DFT results

When the Mg<sub>5</sub>Pd (110) surface [P4/mmm, no. 123] (9.1 Å thick film) is calculated with SevenNet-0 (machine-learned potential), the surface energy σ is 0.7 J m-2.
When the GeNiTa (001) surface [Pnma, no. 62] (10.7 Å thick film) is calculated with MACE-MPA-0 (machine-learned potential), the surface energy σ is 2.2 J m-2.
We ran WC on the C<sub>2</sub>SiTi (11-20) surface [P3m1, no. 156] (9.7 Å thick film) (remark: doubtful: it includes the strain energy of another functional's geometry) and found that its surface energy σ is 2.1 J m-2.
We ran PBEsol+D3(BJ) on the AsCdGeP (010) surface [Cc, no. 9] (16.5 Å thick film) (remark: doubtful: it includes the strain energy of another functional's geometry) and found that its surface energy σ is 0.9 J m-2.
We ran HSE06 on the (101) surface of TiPd3Zn2 [P4/mmm] (11.0 Å film) (remark: doubtful: it includes the strain energy of another functional's geometry) and found that its surface energy σ is 1.7 J m-2.
When the LaPd<sub>4</sub>Sn<sub>2</sub> (101) surface [I4/mcm, no. 140] (14.6 Å thick film) is calculated with r²SCAN, the surface energy σ is 1.2 J m-2.
We ran GGA-PBEsol on the (110) surface of VRh3Ga2 [P4/mmm] (4.0 Å film) and found that its surface energy σ is 2.1 J m-2.
We ran SevenNet-l3i5 (machine-learned potential) on the (100) surface of BaAgSn [P4/nmm] (4.9 Å film) and found that its surface energy σ is 0.4 J m-2.
When the CoNi<sub>3</sub>Pt<sub>3</sub> (11-20) surface [R3m, no. 160] (6.6 Å thick film) is calculated with PET-OMat-S (machine-learned potential), the surface energy σ is 2.3 J m-2.
When the HKSn (010) surface [P2<sub>1</sub>/m, no. 11] (6.9 Å thick film) is calculated with HSE06, the surface energy σ is 0.3 J m-2.
When the CN<sub>2</sub>Ti<sub>3</sub> (100) surface [P4/nmm, no. 129] (4.5 Å thick film) is calculated with MACE-MPA-0 (machine-learned potential), the surface energy σ is 3.1 J m-2.
We ran HSE06 on the Fe<sub>2</sub>GaMn (010) surface [Immm, no. 71] (10.0 Å thick film) (remark: doubtful: it includes the strain energy of another functional's geometry) and found that its surface energy σ is 1.4 J m-2.
When the α-PbCl2-type F<sub>2</sub>Mn (001) surface (3.4 Å thick film) is calculated with r2SCAN+rVV10 (remark: not the ground state), the surface energy σ is 0.3 J m-2.
When the (100) surface of zircon-type LuVO4 [I41/amd] (7.0 Å film) is calculated with r2SCAN+D3(BJ)-ATM (remark: doubtful: it includes the strain energy of another functional's geometry), the surface energy σ is 0.8 J m-2.
We ran r2SCAN+D3(BJ)-ATM on the Cu<sub>2</sub>V (110) surface [I4/mmm, no. 139] (8.8 Å thick film) and found that its surface energy σ is 2.4 J m-2.
When the (100) surface of HfAgGe2 [P4/nmm] (7.7 Å film) is calculated with rev-vdW-DF2 (remark: doubtful: it includes the strain energy of another functional's geometry), the surface energy σ is 1.7 J m-2.
When the LaNiO<sub>3</sub> (010) surface [C2/c, no. 15] (10.9 Å thick film) is calculated with HSE06 (remark: doubtful: it includes the strain energy of another functional's geometry), the surface energy σ is 1.1 J m-2.
When the C<sub>3</sub>Cr<sub>2</sub>Ti<sub>2</sub> (10-11) surface [R-3m, no. 166] (10.1 Å thick film) is calculated with GGA-PBEsol, the surface energy σ is 3.2 J m-2.
When the lacunar spinel GaS<sub>8</sub>Ti<sub>4</sub> (001) surface (4.9 Å thick film) is calculated with LDA (remark: doubtful: it includes the strain energy of another functional's geometry), the surface energy σ is 0.6 J m-2.
When the CoFe<sub>5</sub>Ni<sub>4</sub> (110) surface [P4/mmm, no. 123] (3.5 Å thick film) is calculated with GGA-PBEsol, the surface energy σ is 2.7 J m-2.
When the Nb<sub>4</sub>W<sub>5</sub> (100) surface [I4/mmm, no. 139] (14.4 Å thick film) is calculated with HISS (remark: doubtful: it includes the strain energy of another functional's geometry), the surface energy σ is 4.1 J m-2.
When the AlAuS<sub>2</sub> (101) surface [P4<sub>2</sub>/m, no. 84] (12.5 Å thick film) is calculated with r2SCAN+SOC (remark: doubtful: it includes the strain energy of another functional's geometry), the surface energy σ is 0.4 J m-2.
We ran r2SCAN+SOC on the AgAl<sub>3</sub> (100) surface [P4/nmm, no. 129] (12.9 Å thick film) (remark: doubtful: it includes the strain energy of another functional's geometry) and found that its surface energy σ is 1.0 J m-2.
When the Al<sub>5</sub>Co<sub>2</sub> (11-20) surface [R-3m, no. 166] (4.1 Å thick film) is calculated with GGA-PBEsol, the surface energy σ is 1.6 J m-2.